Calculated properties

crystal & symmetry & functional & theoretical bandgap [eV] & experiment \\
\hline
NbS4 & P-1 & r2SCAN+rVV10 & 0.81 & - \\
BaPdAl$_{2}$O$_{5}$ & Cmcm, no. 63 & r²SCAN & 2.17 & - \\
ReMnGe$_{2}$ & Pmn2$_{1}$, no. 31 & r²SCAN & 0.00 & - \\
V$_{2}$O$_{5}$ (vanadia) & Pnma, no. 62 & HSE & 3.56 & V2O5 (Pmmn): band gap = 2.1 eV \\
LiAt (lithium astatide) & Fm$\bar{3}$m, no. 225 & HSE & 3.60 & - \\
AgPS$_{4}$ & P$\bar{1}$, no. 2 & DD-RSH-CAM with spin-orbit coupling & 1.36 & - \\
LaPO$_{4}$ (lanthanum orthophosphate) & I4$_{1}$/a, no. 88 & r²SCAN & 5.03 & LaPO4 (P21/c): band gap = 8.7 eV \\
LaZrO2 & P1 & r²SCAN & 0.00 & - \\
ScMo$_{2}$N$_{3}$ & P3$_{1}$, no. 144 & r²SCAN & 0.67 & - \\
Zn$_{3}$O$_{2}$Se & P6$_{1}$, no. 169 & r2SCAN+rVV10 & 0.57 & - \\
B3 beryllium sulphide & - & HSE & 4.07 & band gap = 5.5 eV \\
C$_{16}$H$_{8}$N$_{4}$Se & P2$_{1}$, no. 4 & HSE & 0.78 & - \\
Sc$_{2}$GeSe$_{4}$ & Fd$\bar{3}$m, no. 227 & GW (G₀W₀@HSE06) & 1.47 & - \\
Ni$_{2}$P$_{2}$O$_{7}$ (nickel diphosphate) & P$\bar{3}$1m, no. 162 & r2SCAN+U & 4.15 & - \\
YBiHfO$_{5}$ & P2$_{1}$/c, no. 14 & r2SCAN+rVV10 & 3.25 & - \\
YFe$_{2}$B$_{2}$ & I4/mmm, no. 139 & r²SCAN & 0.00 & - \\